Crystal; Symmetry; System; Functional; Result
UCoP2; P4/nmm; -; LDA; "density of states within about 0.2 eV of the Fermi level 1.781 states/eV per atom; spin polarisation near the Fermi level 39.75 %; largest spin moment on one atom 0.922 μB"
yttrium zinc nitride (Y3ZnN); P4/mmm, no. 123; -; LDA; density of states within about 0.2 eV of the Fermi level 1.042 states/eV per atom
CrB2; R-3m; -2.4% biaxial strain in the (10-10) plane; OFR2; "density of states within about 0.2 eV of the Fermi level 0.383 states/eV per atom; energy relative to the unstrained cell 21.59 meV/atom; mean in-plane stress, positive in tension -19.02 GPa"
Pt3SeS3Te2; P3m1, no. 156; -; r²SCAN+D3(BJ); density of states within about 0.2 eV of the Fermi level 0.237 states/eV per atom
HfZr4Zn; P4/mmm; +0.75% biaxial strain in the (100) plane; r²SCAN; "density of states within about 0.2 eV of the Fermi level 1.243 states/eV per atom; energy relative to the unstrained cell 1.083 meV/atom; mean in-plane stress, positive in tension 1.129 GPa"
strontium yttrium selenide (SrY4Se5); R-3m, no. 166; shear strain of +0.75% between the [0001] and [1-100] directions; r²SCAN; "density of states within about 0.2 eV of the Fermi level 0.378 states/eV per atom; energy relative to the unstrained cell 0.263 meV/atom; shear stress 0.447 GPa"
Ta2MoS5Se; Cm, no. 8; shear strain of +3% between the [100] and [010] directions; HSE06+D3(BJ); "density of states within about 0.2 eV of the Fermi level 0.443 states/eV per atom; energy relative to the unstrained cell 4.098 meV/atom; shear stress 2.495 GPa"
Nb-Mo-Co compound NbMo3Co3; P-6m2, no. 187; uniaxial strain ε = -0.75% along [11-20]; HSEsol; density of states within about 0.2 eV of the Fermi level 0.595 states/eV per atom